First-principles data

compound & space group & case & functional & computed band gap [eV] \\
\hline
Sc2 Zn1(100) surface & I4/mmm & slab thickness = 8.1 Å & hybrid DFT (HSE06) & 0.00 \\
RhPt3 & R-3m & (10-10) surface, 7.9 Å film & DFT (r2SCAN) & 0.00 \\
Rh5Zn4Si & P4/mmm & (101) surface, 8.7 Å film & DFT (PBEsol) & 0.00 \\
Co1 Mo5 Ta6(001) surface & Immm & slab thickness = 20.2 Å & optPBE-vdW & 0.00 \\